Calculated properties

compound, symmetry, system, theory, remark, result
amorphous SiO2, -, "reaction Si-O + NH3 → Si-NH2 + H-O of one molecule with one Si-O bond, at one 1.63 Å bond picked as typical, with the attacked Si bonded to 4 O, and the leaving O to 2 Si at an angle of 125° to the bond", r2SCAN on r2SCAN+rVV10 geometries, the same calculation in r2SCAN+rVV10 missed its lab check on reaction energies; a learned potential made the glass; other bonds change too, product-state energy with the free molecule plus empty glass as the zero of energy (negative = more stable) 1.18 eV
an extra Rh atom in amorphous Mo2C, -, "relaxed from the largest voids, mean over sites", PBEsol on r2SCAN geometries, not checked against measurements; a learned potential made the glass, insertion energy relative to bulk Rh 0.68 eV
a-Si3N4 slab terminated by NH2 (4.3 nm⁻²) and NH (4.3 nm⁻²), -, "RuO4 adsorbed on a full inhibitor layer of butylamine (bound by BuNH2 → C4H11N*; 1.7 per nm²), less one molecule per cell,, 1.16 nm² supercell", transition-state theory on rev-vdW-DF2//r2SCAN+rVV10, "not checked against measurements; a better pose may have been missed; one patch of a glass that a learned potential made; the adsorbed precursor is ionized, so this holds only at about one per cell; the slab has a lower form; with estimated vibrations", Arrhenius activation energy for molecular desorption (250 °C) 0.73 eV; log10 of the rate coefficient for molecular desorption in s⁻¹ at 150 °C 6.7; log10 of the rate coefficient for molecular desorption in s⁻¹ at 250 °C 8.3; log10 of the rate coefficient for molecular desorption in s⁻¹ at 350 °C 9.5
gallium arsenide, "F-43m, no. 216", "stretched along [221], otherwise unconstrained", r²SCAN, -, initial modulus of elasticity 131 GPa
gas-phase reaction GaCl3(NHMe2) → GaCl3 + HNMe2, -, -, a collision-limit estimate on CCSD(T)//PBE0-D3(BJ), not checked against measurements, "log10(k∞,max/s⁻¹) at 200 °C 0.7; log10(k∞,max/s⁻¹) at 300 °C 3.8; log10(k∞,max/s⁻¹) at 400 °C 5.9"
adsorbed AlH2(acac) on the ruthenium (0001) surface, -, acac: acetylacetonate, r2SCAN+rVV10//rev-vdW-DF2, the same calculation in rev-vdW-DF2 missed its lab check, "adsorption energy (negative values indicate binding) -4.03 eV; formation energy referenced to solid Al and gas-phase CH4, H2O and H2 0.90 eV"
the Al adatom on fcc Al(311), -, ideal cut, r²SCAN, not checked against measurements, energy of formation relative to the bulk 0.20 eV
4H-SiC (000-1) surface with the remaining sites H-covered, -, "reaction Cl* → Cl(g) (desorption of a radical) at a surface C atom, neighbouring C site occupied by H, cell area 0.98 nm²", r2SCAN+rVV10, not checked against measurements, desorption reaction energy 3.66 eV
gaseous AsOBr3, -, name: tribromooxoarsenic, ωB97X-D3(BJ), -, Hirshfeld charge q(As) 0.44 e; Hirshfeld charge q(O) -0.38 e; charge on each bromine atom by Hirshfeld partitioning -0.02 e
Mo(NH)F3*-to-Mo(HF)NF2* conversion on Mo/N-terminated beta-Mo2N(001), -, -, RPBE//rev-vdW-DF2, -, "ETS − EIS, with the adsorbed reactant as initial state 1.87 eV"
gas-phase oxidative addition Ru(chd)(CO)2 + HI → RuH(chd)I(CO)2, -, "chd: 1,3-cyclohexadiene", ωB97M-V//ωB97X-D3(BJ), "this method missed its lab check on transition metals' reaction enthalpies; a species has a lower, rearranged form; the path may end in a higher isomer of the product", reaction enthalpy ΔHr (298 K) -148.7 kJ mol⁻¹; reaction Gibbs energy ΔrG at 100 °C and 1 bar -87.6 kJ mol⁻¹; reaction Gibbs energy ΔrG at 200 °C and 1 bar -70.9 kJ mol⁻¹; reaction Gibbs energy ΔrG at 300 °C and 1 bar -54.3 kJ mol⁻¹; reaction Gibbs energy ΔrG at 400 °C and 1 bar -37.7 kJ mol⁻¹
gaseous SbOCl, -, name: chlorooxoantimony, ωB97X-D3(BJ), -, Hirshfeld charge q(Sb) 0.61 e; Hirshfeld charge q(O) -0.42 e; Hirshfeld charge q(Cl) -0.19 e